PET-OMat-S (machine-learned potential) predicts that MgScGa6 [P4/mmm] has a shear modulus (Hill average) of 17.62 GPa, a Young's modulus (Hill average) of 47.93 GPa, an elastic constant C11 of 85.11 GPa, an elastic constant C12 of 45.71 GPa, an elastic constant C13 of 40.85 GPa and an elastic constant C33 of 88.42 GPa. PET-OMat-S (machine-learned potential) predicts that NiAuIn4 [P4/mmm] has a shear modulus (Hill average) of 26.81 GPa, a Young's modulus (Hill average) of 69.98 GPa, an elastic constant C11 of 95.02 GPa, an elastic constant C12 of 39.89 GPa, an elastic constant C13 of 44.69 GPa and an elastic constant C33 of 90.04 GPa. PET-OMat-S (machine-learned potential) predicts that YbScRh2Te2 [P-4m2] has a shear modulus (Hill average) of 51.69 GPa, a Young's modulus (Hill average) of 133.4 GPa, an elastic constant C11 of 176.3 GPa, an elastic constant C12 of 67.19 GPa, an elastic constant C13 of 74.71 GPa and an elastic constant C33 of 168.4 GPa. LDA gives trigonal selenium (remark: doubtful: it relaxed to a cell whose proportions differ from the given one's by over 8%) a shear modulus (Hill average) of 26.30 GPa, a Young's modulus (Hill average) of 64.86 GPa and a Poisson's ratio (Hill average) of 0.233. Experiment gives Se (P3121) a shear modulus of 9 GPa, a Young's modulus of 23.4 GPa (hexagonal, isotropic average from single-crystal elastic constants, ultrasonics) and a Poisson's ratio of 0.27 (from measured elastic constants, ultrasonic). PET-MAD-S 1.6 (machine-learned potential) predicts that KHg2F5 [Immm] has a shear modulus (Hill average) of 12.74 GPa, a Young's modulus (Hill average) of 35.38 GPa, a Poisson's ratio (Hill average) of 0.388, a longitudinal speed of sound in a polycrystal of 3.118 km/s, a transverse speed of sound in a polycrystal of 1.334 km/s and an elastic Debye temperature of 179.9 K. PET-OMAD-S (machine-learned potential) gives Y4SnGeSe2 [P2/m] a shear modulus (Hill average) of 34.17 GPa, a Young's modulus (Hill average) of 87.58 GPa, a Poisson's ratio (Hill average) of 0.281, a longitudinal speed of sound in a polycrystal of 4.390 km/s, a transverse speed of sound in a polycrystal of 2.421 km/s and an elastic Debye temperature of 274.4 K. PET-OMAD-S (machine-learned potential) gives Ir7In [Fm-3m] a shear modulus (Hill average) of 188.2 GPa, a Young's modulus (Hill average) of 464.5 GPa, an elastic constant C11 of 480.9 GPa, an elastic constant C12 of 196.6 GPa, an elastic constant C44 of 227.0 GPa and a Poisson's ratio (Hill average) of 0.234. PET-OMat-S (machine-learned potential) gives Ce4Pt3AuIn2 [Amm2] a shear modulus (Hill average) of 32.78 GPa, a Young's modulus (Hill average) of 87.39 GPa, a Poisson's ratio (Hill average) of 0.333, a longitudinal speed of sound in a polycrystal of 3.449 km/s, a transverse speed of sound in a polycrystal of 1.726 km/s and an elastic Debye temperature of 200.6 K. PET-MAD-S 1.6 (machine-learned potential) predicts that NaZnF3 [R3c] has a shear modulus (Hill average) of 30.76 GPa, a Young's modulus (Hill average) of 81.72 GPa, an elastic constant C11 of 129.8 GPa, an elastic constant C12 of 67.50 GPa, an elastic constant C13 of 59.12 GPa and an elastic constant C33 of 95.82 GPa. PET-OMat-S+D3(BJ) (machine-learned potential) gives Mg2CdBr6 [C2/m] a shear modulus (Hill average) of 10.10 GPa, a Young's modulus (Hill average) of 25.86 GPa and a Poisson's ratio (Hill average) of 0.280. r²SCAN+D3(BJ) gives PoSe2 [C2/m] a shear modulus (Hill average) of 16.61 GPa, a Young's modulus (Hill average) of 41.66 GPa and a Poisson's ratio (Hill average) of 0.254. PET-OMat-S (machine-learned potential) gives Ti3NbCo4 [R-3m] a shear modulus (Hill average) of 37.88 GPa, a Young's modulus (Hill average) of 105.7 GPa, an elastic constant C11 of 236.8 GPa, an elastic constant C12 of 138.0 GPa, an elastic constant C13 of 139.4 GPa and an elastic constant C33 of 210.8 GPa.